Task: estimate the r2SCAN result for orthorhombic TiAl (space group Pmma, orthorhombic).
Answer: Weiss temperature 155 K

Task: estimate the r²SCAN+U result for hollandite-type MnO2.
Answer: Weiss temperature -20 K
In experiments on MnO2 (phase not stated), the Curie-Weiss temperature is -480 K.

Task: estimate the r2SCAN result for monoclinic MnNiSb4 (space group P2/m, monoclinic).
Answer: Weiss temperature -18 K

Task: estimate the r2SCAN result for tetragonal LaFeZnAl2 (space group P4/mmm, tetragonal).
Answer: Weiss temperature -439 K

Q: What does r2SCAN give for hexagonal Cr4ZnGeC2 (space group P-6m2, hexagonal)?
A: The Weiss temperature is -429 K.

Q: What does r2SCAN give for cubic V6MnAl (space group Pm-3, cubic)?
A: The Weiss temperature is -241 K.

Task: estimate the r²SCAN+U result for tetragonal CaEuH2I2 (space group P4mm, tetragonal).
Answer: Weiss temperature -5.6 K

Task: estimate the r²SCAN+U result for orthorhombic LiEuSb (space group Pnma, orthorhombic).
Answer: Weiss temperature -1.2 K

Task: estimate the r2SCAN result for tetragonal VPdPtAu (space group P4mm, tetragonal).
Answer: Weiss temperature -240 K

Task: estimate the r2SCAN result for tetragonal CrMn3 (space group P4/mmm, tetragonal).
Answer: Weiss temperature -2600 K

Q: What does r2SCAN give for CuNiSbS4 (space group Imma)?
A: The Weiss temperature is -116 K.

Task: estimate the r2SCAN result for YMn2BC (space group Cm).
Answer: Weiss temperature -502 K

Q: What does r2SCAN give for tetragonal SrFe2P4 (space group I4/mmm, tetragonal)?
A: The Weiss temperature is -88 K.

Task: estimate the r2SCAN result for TaCrIr2 (space group I4/mmm).
Answer: Weiss temperature -945 K

Task: estimate the r2SCAN result for orthorhombic WMnP (space group Pnma, orthorhombic).
Answer: Weiss temperature 7.6 K and minimum spin-wave velocity 38 km s⁻¹

Task: estimate the r2SCAN result for tetragonal Ir2VAl (space group P4/mmm, tetragonal).
Answer: Weiss temperature 33 K